First-principles data

Formula  Case  Functional  Shortest C–W interatomic distance [Å]  Bader partial charge on the C solute [e]  Normal expansion relative to the clean grain boundary [Å]
C at the Σ3 (111)[1-10] symmetric tilt grain boundary in bcc W  solute in interstitial positions, 1.44 per nm² of boundary area  r2SCAN  2.15  -1.64  0.02